DFT results

The reaction Co(CO)3(NO) → O* + C3CoNO3* at a full inhibitor layer of butanethiol (bound by BuSH → C4H9S* + ½ H2; 5.6 per nm²) on TiN (100), bare (1.78 nm² periodic slab model) was studied in rev-vdW-DF2//r2SCAN+rVV10 (remark: not checked against measurements; a higher saddle may lie on the way; an unconfirmed saddle; its electronic state is in doubt; the inhibitors move aside, over an unknown barrier; the reference layer relaxed to a lower form), where its surface reaction barrier starting from the adsorbed state equals 2.94 eV.